Calculated properties

compound & symmetry & theory & net magnetization [μ_B/atom] \\
\hline
RbCd7Tl3In3Sb13 & R3m & r2SCAN+rVV10 & 0.00 \\